Calculated properties

anatase TiO2 with 2 Ga for Ti and 2 Sb for Ti in 8 formula units, lowest arrangement found, stress-free, space group P2, the ideal anatase cell's axes a ≤ b, single domain at 0 K and fixed strain | r²SCAN+rVV10 with PBEsol's Born charges and ε∞ (remark: this method missed its lab check) | Tr(ε_static)/3 19.7 | static εr (E ∥ a) 20.5 | static permittivity εb 20.5 | static relative permittivity along the c axis 18.0
amorphous SiO₂ film surface with an areal OH density of 4.1/nm², reaction [C2H5O]* + MoO2Cl2 → Cl* + [C2H5O]MoO2Cl at a full inhibitor layer of ethanol (bound by EtOH + OH* → C2H5O* + H2O; 3.4 per nm²), less one molecule per cell,, at a gas pressure of 10 Pa, in a 1.45 nm² simulation cell | transition-state theory on optB88-vdW//r²SCAN+rVV10 (remark: not checked against measurements; one patch of a glass that a learned potential made; the slab has a lower form; with estimated vibrations) | base-10 logarithm of the per-site net rate in s⁻¹ at 250 °C, assuming no competing reactions -5.2 | base-10 logarithm of the per-site net rate in s⁻¹ at 400 °C, assuming no competing reactions -4.1 | base-10 logarithm of the per-site net rate in s⁻¹ at 550 °C, assuming no competing reactions -3.4
gas-phase reaction SnMe3(vinyl) → SnMe3 + vinyl | a collision-limit estimate on r²SCAN-D4//PBE0-D3(BJ) (remark: not checked against measurements) | upper-limit estimate of log10(k∞ / s⁻¹) at T = 200 °C -13.6 | upper-limit estimate of log10(k∞ / s⁻¹) at T = 300 °C -7.9 | upper-limit estimate of log10(k∞ / s⁻¹) at T = 400 °C -3.9
BaSb2 [P21/m], r2SCAN structure, axes b < a < c | r²SCAN + SOC (remark: without dispersion, so weakly bound layers or chains may lie too far apart; its Fermi surface is small, so slight doping could change this greatly) | mean Fermi velocity vF 3.11 ×10⁵ m/s